When an aluminum-for-mercury substitution (Al_Hg) in tetragonal HgCr2Se4 (mercury chromium selenide) [I4_1/amd, No. 141] (1 in 4) is calculated with PET-OMat-S (machine-learned potential), the substitution energy is -1.24 eV. We ran DFT-PBEsol on CaNbIr2Al [I-4m2] and found that its density of electronic states g(E) within roughly 0.2 eV on either side of the Fermi level is 0.812 states/eV per atom.